First-principles data

[HSEsol] Zn6SeTe5 (Pm), neutral Te vacancy (site 4 of 5), 24-atom cell: calculated widest DOS gap near the Fermi level E_F = 1.157 eV, calculated occupied-unoccupied gap = 1.157 eV